Simulation summary

Crystal & Space group & System & Theory & Remark & Surface energy per unit area [J/m2] \\
\hline
(010) SrSnS$_2$ surface & Cm, no. 8 & 8.8 Å thick & DFT-LDA & doubtful: it includes the strain energy of another functional's geometry & 0.39 \\
(100) SrCl$_4$ surface & P$\bar{1}$, no. 2 & 15.3 Å thick & r2SCAN meta-GGA & - & 0.19 \\
(001) V$_3$Mo surface & Cmcm, no. 63 & 4.3 Å thick & HSE06 hybrid DFT & doubtful: it includes the strain energy of another functional's geometry & 2.86 \\
(001) Sn$_3$TeSe$_3$ surface & P2$_1$/m, no. 11 & 11.6 Å thick & DFT-LDA & - & 0.28 \\
TbIr2Ge2 & P4/nmm & (100) surface, 8.3 Å film & DFT (PBEsol) & - & 1.55 \\
(100) VW$_2$GeSi$_5$ surface & Fmm2, no. 42 & 4.5 Å thick & DFT (PBEsol) & - & 2.26 \\
Pd4As & P-421c & (001) surface, 5.7 Å film & r2SCAN+SOC & doubtful: it includes the strain energy of another functional's geometry & 1.51 \\
(110) Pd$_8$Cu surface & I4/mmm, no. 139 & 5.8 Å thick & DFT (PBEsol) & - & 1.89 \\
(11$\bar{2}$0) Y$_3$AsS$_2$ surface & P$\bar{3}$m1, no. 164 & 7.9 Å thick & DFT (PBEsol) & - & 1.27 \\
(010) AgCuGeSe$_3$ surface & Cc, no. 9 & 18.1 Å thick & HSE06 hybrid DFT & doubtful: it includes the strain energy of another functional's geometry & 0.28 \\
(100) La$_5$PSb$_4$ surface & I4/mmm, no. 139 & 9.0 Å thick & HSEsol & doubtful: it includes the strain energy of another functional's geometry & 1.03 \\
(010) TlHfSe$_2$Cl surface & P2$_1$/m, no. 11 & 11.3 Å thick & N12 & doubtful: it includes the strain energy of another functional's geometry & 0.15 \\
(100) TaNbC$_2$ surface & P4/nmm, no. 129 & 6.3 Å thick & r2SCAN meta-GGA & - & 3.34 \\
(11$\bar{2}$0) CoPd$_4$Ni$_3$ surface & P3m1, no. 156 & 6.6 Å thick & EAM (force field) & - & 1.76 \\
(100) LaRh$_2$P$_2$ surface & P4/nmm, no. 129 & 8.3 Å thick & HSE06 hybrid DFT & doubtful: it includes the strain energy of another functional's geometry & 1.11 \\
(001) HfZr$_4$C$_4$N surface & I4/mmm, no. 139 & 11.6 Å thick & DFT (PBEsol) & - & 1.92 \\
(100) Lu$_2$Ni$_2$In surface & P4/mbm, no. 127 & 3.6 Å thick & HISS+SOC & doubtful: it includes the strain energy of another functional's geometry & 1.39 \\
(100) stannite Ag$_2$CdGeSe$_4$ surface & - & 14.7 Å thick & DFT-LDA & doubtful: it includes the strain energy of another functional's geometry & 0.65 \\
(11$\bar{2}$0) K$_2$Na$_2$HgAs$_2$ surface & R$\bar{3}$m, no. 166 & 10.6 Å thick & TM & doubtful: it includes the strain energy of another functional's geometry & 0.31 \\
(100) CoNi$_4$Cu$_5$ surface & C2/m, no. 12 & 18.6 Å thick & EAM (force field) & - & 1.86 \\
(10$\bar{1}$0) YScN$_2$ surface & R$\bar{3}$m, no. 166 & 4.8 Å thick & PET-MAD-S 1.6+D3(BJ) (machine-learned potential) & - & 3.33 \\
(110) ZrAuIn surface & F$\bar{4}$3m, no. 216 & 20.4 Å thick & BLYP & doubtful: it includes the strain energy of another functional's geometry & 1.26 \\
Ni2CuAl2 & R3m & (11-20) surface, 5.3 Å film & HSE03 & doubtful: it includes the strain energy of another functional's geometry & 1.59 \\
(100) FeCo$_5$Zn$_2$ surface & I4/mmm, no. 139 & 7.9 Å thick & HSE06 hybrid DFT & doubtful: it includes the strain energy of another functional's geometry & 1.73 \\
(100) Ca$_6$Mg$_5$Al surface & Immm, no. 71 & 8.2 Å thick & PET-MAD-S 1.6 (machine-learned potential) & - & 0.64 \\
(001) Pd$_5$S$_2$ surface & C2/c, no. 15 & 13.4 Å thick & HSE06 hybrid DFT & doubtful: it includes the strain energy of another functional's geometry & 0.71 \\
(100) Cs$_3$ReO$_4$ surface & I$\bar{4}$2m, no. 121 & 16.8 Å thick & r2SCAN meta-GGA & - & 0.32 \\
(100) magnesium dicarbide surface & P4$_2$/mnm, no. 136 & 15.7 Å thick & PET-OMAD-S (machine-learned potential) & - & 1.16 \\
(110) MgPt$_2$Al surface & P4/mmm, no. 123 & 8.2 Å thick & DFT (PBEsol) & - & 1.63 \\
AuAsTe & C2/m & (100) surface, 11.9 Å film & PET-MAD-S 1.6 (machine-learned potential) & - & 0.02 \\
(010) CoPt$_2$Ni$_3$ surface & Cm, no. 8 & 3.9 Å thick & DFT (PBEsol) & - & 2.48 \\
(100) LaPdGeP surface & P4/nmm, no. 129 & 12.5 Å thick & HSE12s & doubtful: it includes the strain energy of another functional's geometry & 1.17 \\